Simulation summary

A neutral interstitial H atom in cubic LaPt<sub>4</sub>Ge<sub>12</sub> (Im-3, No. 204) (supercell of 34 atoms) was studied in r²SCAN, where its near-Fermi-level density of states (DOS, window half-width ≈ 0.4 eV) equals 0.424 states/eV per atom. Within HSE06, the orthorhombic Cd<sub>2</sub>HgS<sub>2</sub>Se (010) surface (Imm2, No. 44) (thickness t = 8.4 Å) is found to have an IP of 6.11 eV. Within LDA, tetragonal Mn<sub>5</sub>ZnGa<sub>4</sub> (P4/mmm, No. 123) is found to have a near-Fermi-level density of states (DOS, window half-width ≈ 0.4 eV) of 0.654 states/eV per atom, a degree of spin polarisation around E<sub>F</sub> of -22.09 % and a largest single-site spin moment (m<sub>max</sub>) of 2.335 μ_B. LaNiAs2 (P4/nmm) was studied in r²SCAN, where its formation energy per atom equals -1.01 eV/atom. Within r²SCAN, the hexagonal CrIr<sub>2</sub> (10-10) surface (P-62m, No. 189) (thickness t = 6.2 Å) is found to have a total magnetic moment per atom of 0.72 μB/atom. Li substituting for Ga in Ti6Ga2As (P-62m) (25% Li) was studied in r²SCAN, where its cell parameter a equals 7.101 angstrom, its c-axis length equals 3.374 angstrom, its doped-site bond distance d<sub>avg</sub>, averaged over the 9 nearest neighbours equals 2.734 angstrom and its atomic volume change ΔΩ/Ω<sub>0</sub> equals 0.004 %. Experimentally, Sb2Se3 (Pnma) has an electron affinity of 4.15 eV. Within HISS, the (010) surface of Sb2Se3 (P21/m) (4.0 Å film) is found to have an electron affinity (EA) of 3.42 eV. A neutral Ru monovacancy in orthorhombic NbRuFePt (Pmmm, No. 47) (32-atom supercell, elemental reference states) was studied in PBEsol, where its formation energy E<sub>f</sub> equals 1.98 eV. Within DD-r²SCANH, rhombohedral RbSnCl<sub>3</sub> (R-3, No. 148) is found to have a theoretical largest energy gap near the Fermi level of 6.338 eV and a theoretical electronic gap between occupied and empty levels of 6.338 eV. Within HSE06, the hexagonal MgGa<sub>2</sub> (0001) surface (P6<sub>3</sub>/mmc, No. 194) (thickness t = 10.2 Å) is found to have a near-Fermi-level density of states (DOS, window half-width ≈ 0.2 eV) of 0.281 states/eV per atom. A sheet of CoSe was studied in r²SCAN, where its cell parameter a equals 3.706 angstrom and its out-of-plane distance between the outermost atoms equals 3.034 angstrom. Within PBEsol+D3(BJ), N substituting for S (next to 1 Cu and 3 In) in CuInS2 (R3m) (1 in 14) (remark: doubtful: it includes the strain energy of another functional's geometry) is found to have a substitution energy of 0.95 eV. monoclinic Cu<sub>2</sub>SiTe<sub>3</sub> (Cc, No. 9) was studied in HSE06, where its V/N equals 26.2 Å³ per atom. orthorhombic Ca<sub>3</sub>LaGe<sub>2</sub> (Pmc2<sub>1</sub>, No. 26) was studied in r²SCAN, where its near-Fermi-level density of states (DOS, window half-width ≈ 0.4 eV) equals 0.699 states/eV per atom. Cu at the Au position (next to 11 Au and 1 Ir) in tetragonal IrAu<sub>8</sub> (I4/mmm, No. 139) (6.25% Cu doping) was studied in r²SCAN, where its near-Fermi-level density of states (DOS, window half-width ≈ 0.4 eV) equals 0.514 states/eV per atom. monoclinic CuAsO<sub>4</sub> (C2/c, No. 15) was studied in LAK (remark: doubtful: it includes the strain energy of another functional's geometry), where its formation energy per atom equals -1.06 eV/atom. Within r²SCAN, the tetragonal VHfTaC<sub>3</sub> (100) surface (I4mm, No. 107) (thickness t = 7.8 Å) is found to have a theoretical energy band gap of 0.00 eV. Within r²SCAN, Ga at the Sn position (next to 3 Se and 3 Te) in monoclinic Pb<sub>5</sub>Sn<sub>2</sub>Se<sub>2</sub>Te<sub>5</sub> (Cm, No. 8) (site fraction 1/6) is found to have a cell parameter a of 7.760 angstrom, a unit cell dimension b of 4.496 angstrom, a c-axis length of 26.00 angstrom, a doped-site bond distance d<sub>avg</sub>, averaged over the 6 nearest neighbours of 3.086 angstrom and an atomic volume change ΔΩ/Ω<sub>0</sub> of -0.920 %. orthorhombic In<sub>2</sub>Al<sub>2</sub>GaP<sub>4</sub>As (Imm2, No. 44) was studied in PBEsol+D3(BJ), where its electron effective mass m* equals 0.11 m0. Within r²SCAN+D3(BJ), the tetragonal Nb<sub>3</sub>Ge<sub>2</sub> (100) surface (P4/mbm, No. 127) (thickness t = 6.8 Å) is found to have a surface energy σ of 2.70 J m⁻². Within HSE06, the orthorhombic SrAu<sub>2</sub>SnSe<sub>4</sub> (010) surface (I222, No. 23) (thickness t = 15.8 Å) is found to have an electron affinity (EA) of 4.01 eV. Al at the Si position in hexagonal Zr<sub>5</sub>Sn<sub>3</sub>Si (P6<sub>3</sub>/mcm, No. 193) (site fraction 1/4) was studied in r²SCAN, where its cell parameter a equals 8.680 angstrom, its c-axis length equals 5.888 angstrom, its doped-site bond distance d<sub>avg</sub>, averaged over the 8 nearest neighbours equals 2.786 angstrom and its atomic volume change ΔΩ/Ω<sub>0</sub> equals 0.291 %. Within optB88-vdW, the tetragonal YCo<sub>2</sub>BGe (100) surface (I4mm, No. 107) (thickness t = 7.4 Å) (remark: doubtful: it includes the strain energy of another functional's geometry) is found to have a surface energy σ of 2.16 J m⁻². Within PBEsol, the (010) surface of Hf3Rh2CuGaAl2 (Amm2) (6.2 Å film) is found to have a surface energy σ of 2.35 J m⁻².